DFT results

Task: estimate the HSE06 at r2SCAN's lattice result for the oxygen–tellurium complex (O(i)–Te(Si)) in diamond cubic elemental silicon (charge state +2, C1 symmetry, close to Cs).
Answer: mean distance from O to 2 Si neighbours (for the defect's O, 64-site cell, one k-point) 1.612 Å

Task: estimate the HSE06 at r2SCAN's lattice result for the silicon–oxygen complex (Si(N)–O(N)) in beta-trisilicon tetranitride (P63/m) (C1-symmetric defect with net charge -2).
Answer: mean distance from O to 2 Si neighbours (for the defect's O) 1.632 Å

Task: estimate the DFT-r2SCAN result for the silicon–oxygen complex (Si(C)–O(C)) in 4H-carborundum (polytype 4H, defect charge 0, local symmetry C1).
Answer: mean distance from O to 2 Si neighbours (for the defect's O) 1.666 Å and net spin moment 0 μB